First-principles data

compound	space group	case	functional	RPBE adsorption energy of H [eV]	energy of adsorption of OH (GGA-RPBE) [eV]	H adsorption energy minus OH adsorption energy (RPBE) [eV]
MnTiN2	P4/nmm	(110) surface, slab: large	RPBE	-0.12	-0.56	0.44